Simulation summary

[r2SCAN+rVV10] Rh(111) (clean surface), Ga atom (bonded to 3 Cl, and to Rh of the surface) of intact adsorbed GaCl3, coverage 1.01 × 10¹⁴ cm⁻² (remark: at best metastable, as a reacted form is lower): smallest bond length d(Ga–Cl) = 2.14 Å, longest Ga–Cl bond length = 2.38 Å, Ga–Rh(surf) bond length = 2.38 Å, vertical distance above the highest heavy atom of the adsorbate-free surface = 2.3 Å